With PET-MAD-S 1.6 (machine-learned potential), we obtain for orthorhombic Mg3ZnS3Se [Pmm2] ((001) plane strained biaxially by -1%) an energy relative to the unstrained cell of 0.889 meV/atom and a mean in-plane stress, positive in tension of -0.627 GPa. Calculations on monoclinic KBiZr2O6 [C2/m] ((010) plane strained biaxially by +1.5%) with r2SCAN yield an energy relative to the unstrained cell of 4.118 meV/atom and a mean in-plane stress, positive in tension of 2.416 GPa. Calculations on tetragonal Ba2SbI [P4/mmm] ((001) plane strained biaxially by +2.4%) with PET-OMAD-S (machine-learned potential) yield an energy relative to the unstrained cell of 9.381 meV/atom and a mean in-plane stress, positive in tension of 1.367 GPa. With PBE, we obtain for monoclinic ZnSnO3 [C2/m] (strained +0.75% in shear between [100] and [010]) an energy relative to the unstrained cell of 0.143 meV/atom and a shear stress of 0.479 GPa. With PBE, we obtain for a 2D slab of YLuCl6 (biaxially strained in plane by +3%) an energy relative to the unstrained cell of 5.782 meV/atom and a mean in-plane stress, positive in tension of 0.764 N/m. With PET-OMat-S (machine-learned potential), we obtain for Zr2CoNiIn [Cmmm] (-1.5% biaxial strain in the (001) plane) an energy relative to the unstrained cell of 4.180 meV/atom and a mean in-plane stress, positive in tension of -2.683 GPa. Calculations on trigonal ordered WSe0.5Te1.5 [P3m1] ((0001) plane strained biaxially by -0.8%) with PBE+D3(BJ) yield an energy relative to the unstrained cell of 1.718 meV/atom and a mean in-plane stress, positive in tension of -1.466 GPa. With SevenNet-0 (machine-learned potential), we obtain for Sr2TiRuO6 [I4/m] (+3% uniaxial strain along [001]) an energy relative to the unstrained cell of 5.676 meV/atom and a uniaxial stress, positive in tension of 4.795 GPa. With PET-OMat-S (machine-learned potential), we obtain for rock-salt NaF ((111) plane strained biaxially by +0.75%) an energy relative to the unstrained cell of 0.382 meV/atom and a mean in-plane stress, positive in tension of 0.642 GPa. Calculations on tetragonal ordered Ga0.5Al0.5N [P4/mmm] ((001) plane strained biaxially by -1.6%) with WC yield an energy relative to the unstrained cell of 6.610 meV/atom. With PET-OMat-S (machine-learned potential), we obtain for rhombohedral ordered Zr1.5Ti1.5Hg [R32] ((10-10)-plane biaxial strain: +2%, cell clamped out of plane) an energy relative to the unstrained cell of 11.89 meV/atom and a mean in-plane stress, positive in tension of 4.555 GPa. With PBE, we obtain for a sheet of HfTe2 (+3% biaxial strain in its plane) an energy relative to the unstrained cell of 13.82 meV/atom and a mean in-plane stress, positive in tension of 1.516 N/m.